DFT results

trigonal PbRaSO6 [P312] was studied in DFT-HSE06, where its average volume per atom equals 15.0 Å3/atom.